DFT results

Compound & Space group & System & Method & net spin magnetization summed over all Hf sites [electrons] & net spin magnetization summed over all O sites [electrons] & net spin magnetization summed over all Ru sites [electrons] \\
\hline
monoclinic hafnium dioxide & P21/c, monoclinic & Ru_Hf defect, charge state -1, total spin 1/2, approximate point group C1 & DD-PBE0 on HSE06 geometries & 0.01 & 0.13 & 0.86 \\